First-principles data

r²SCAN+rVV10 gives PbCd2I3Cl3 (R3) a density of 4.87 g/cm³, an energy above competing phases of 129 meV/atom and a cohesive energy of 2.51 eV/atom.

r²SCAN predicts that SrZnSi (P63/mmc, #194) has a resistivity at 300 K of a square wire 8 nm wide in r2SCAN of 111.5 μΩ cm.

PBEsol predicts that SrCdTl2 (P4/mmm, #123) has a density of 9.03 g/cm³ and a states at Fermi level of 0.63 per eV per atom.

r²SCAN+rVV10 predicts that BaCaNI (R3m, #160) has a volume of 26.5 Å³/atom.